DFT results

1. CdSrHg2 in Fm-3m, no. 225: DFT-PBEsol density of states within about 0.2 eV of the Fermi energy 0.483 states/eV per atom, mean magnitude of the group velocity on the Fermi surface 8.664 10⁵ m/s
2. TiV2Si6 in C222, no. 21: DFT (LDA) density of states within about 0.2 eV of the Fermi energy 0.326 states/eV per atom
3. Pd2MnNiO4 in P2/m: optB88-vdW density of states within about 0.2 eV of the Fermi energy 0.462 states/eV per atom, spin polarization P close to the Fermi level -18.18 %, highest spin moment of any atom 2.560 μB
4. tantalum arsenide in Fm-3m, no. 225: PW91 density of states within about 0.2 eV of the Fermi energy 0.768 states/eV per atom, mean magnitude of the group velocity on the Fermi surface 6.245 10⁵ m/s
5. K2AgMnF6 in Fm-3m: SCAN density of states within about 0.2 eV of the Fermi energy 0.194 states/eV per atom, spin polarization P close to the Fermi level 100 %, highest spin moment of any atom 3.889 μB
6. ReMn5Pt2 in P4/mmm: DFT-PBEsol density of states within about 0.2 eV of the Fermi energy 0.813 states/eV per atom, spin polarization P close to the Fermi level -5.63 %, highest spin moment of any atom 3.004 μB
7. Hf2Ag in I4/mmm, no. 139: SCAN density of states within about 0.2 eV of the Fermi energy 0.366 states/eV per atom, mean magnitude of the group velocity on the Fermi surface 5.033 10⁵ m/s
8. ScTaSbP in P-6m2, no. 187, +2.4% uniaxial strain along [1-100], other dimensions held: DFT-PBE density of states within about 0.2 eV of the Fermi energy 0.402 states/eV per atom
9. TiMoSe4 in P-6m2, -1% uniaxial strain along [0001]: PBE+D3(BJ) (remark: doubtful) density of states within about 0.2 eV of the Fermi energy 0.234 states/eV per atom
10. Cu2Al3 in P-3m1, no. 164, -0.8% biaxial strain in the (0001) plane: DFT-PBE density of states within about 0.2 eV of the Fermi energy 0.261 states/eV per atom, E_strain 1.487 meV atom⁻¹, average of the two in-plane principal stresses (tension taken as positive) -1.995 GPa
11. WSiC2 in I-42d, no. 122, -2% biaxial strain in the (001) plane: DFT-r2SCAN density of states within about 0.2 eV of the Fermi energy 0.592 states/eV per atom
12. VZrC2 in P4/nmm, no. 129: DFT-PBEsol (remark: doubtful) density of states within about 0.2 eV of the Fermi energy 0.491 states/eV per atom
13. MoNbS2Se2 in P3m1: r2SCAN+D3(BJ)-ATM density of states within about 0.2 eV of the Fermi energy 0.450 states/eV per atom
14. V3Co3SnGeSi2 in Pm, no. 6, on the lattice of Mo3Co3SnGeSi2: DFT-r2SCAN density of states within about 0.2 eV of the Fermi energy 0.801 states/eV per atom, spin polarization P close to the Fermi level 13.20 %, highest spin moment of any atom 1.354 μB
15. HfAl in P-6m2, no. 187, +1% uniaxial strain along [1-100]: DFT-PBEsol density of states within about 0.2 eV of the Fermi energy 1.091 states/eV per atom, mean magnitude of the group velocity on the Fermi surface 3.750 10⁵ m/s, E_strain 0.353 meV atom⁻¹, σ_uniaxial (tensile > 0) 0.700 GPa
16. ZrTiSi4 in Amm2, +1% biaxial strain in the (001) plane, other dimensions held: DFT-PBE density of states within about 0.2 eV of the Fermi energy 0.248 states/eV per atom, E_strain 3.223 meV atom⁻¹, average of the two in-plane principal stresses (tension taken as positive) 3.371 GPa
17. LiAuCuAl in F-43m, no. 216, on the lattice of LiAuAgAl: DFT-PBEsol density of states within about 0.2 eV of the Fermi energy 0.286 states/eV per atom, mean magnitude of the group velocity on the Fermi surface 11.24 10⁵ m/s
18. Pt3TeSe5 in P3m1, no. 156, +0.8% biaxial strain in the (0001) plane: DFT (LDA) (remark: doubtful) density of states within about 0.2 eV of the Fermi energy 0.356 states/eV per atom
19. Sn6PbSi3 in Cm, no. 8, -4.5% uniaxial strain along [100]: DFT-PBE density of states within about 0.2 eV of the Fermi energy 0.051 states/eV per atom
20. TaNbN2 in P-6m2, no. 187, +1.5% uniaxial strain along [11-20]: DFT-PBE density of states within about 0.2 eV of the Fermi energy 0.075 states/eV per atom, E_strain 3.742 meV atom⁻¹, σ_uniaxial (tensile > 0) 7.322 GPa
21. Fe3GeS4O in P-6m2, on the lattice of V3GeS4O: SCAN density of states within about 0.2 eV of the Fermi energy 0.512 states/eV per atom, spin polarization P close to the Fermi level -87.89 %, highest spin moment of any atom 3.549 μB
22. hexagonal Ni2In in P63/mmc, no. 194: LAK (remark: doubtful: the average over energy may be far from the value at the Fermi level itself, and can even change the other way) density of states within about 0.2 eV of the Fermi energy 0.607 states/eV per atom
23. NbRuO4 in Cmmm, -1% biaxial strain in the (010) plane: DFT-PBEsol density of states within about 0.2 eV of the Fermi energy 0.681 states/eV per atom, E_strain 4.923 meV atom⁻¹, average of the two in-plane principal stresses (tension taken as positive) -6.892 GPa
24. TaMoSe4, freestanding sheet, +1.2% biaxial strain in its plane: DFT-PBE density of states within about 0.2 eV of the Fermi energy 0.544 states/eV per atom